formula; space group; case; method; remark; result
W5GeSi9; Imm2; -3.6% uniaxial strain along [010]; GGA-PBEsol; -; "a 3.250 Å; cell length b 15.52 Å; length of lattice vector c 7.905 Å; theoretical density 10.37 g/cm³; mean nearest-neighbour distance 2.588 Å; smallest first-neighbour distance of tungsten 2.571 Å"
SnWO5; I4mm; -; SCAN; -; theoretical lowest direct band-gap energy E_dir 2.762 eV
cubic NiCu7; Fm-3m; -; EAM (force field); without LO-TO splitting; highest phonon wavenumber at q = 0 (without LO–TO splitting) 266 cm^-1
rhombohedral Li2Co3TaO8; R-3m; -2% uniaxial strain along [0001]; GGA-PBEsol; -; mean strain normal to the load axis 0.511 %